DFT results

GaBP2 (P3m1), (11-20) surface, 7.1 Å film by HSE06@PBE -> electron affinity χ 3.9 eV
monoclinic Mg2GeSiN4 (Pc, no. 7), C_N center (site 2 of 4), sublattice concentration 1/16 by DFT (LDA) (remark: doubtful: it includes the strain energy of another functional's geometry) -> ΔE_sub 4.4 eV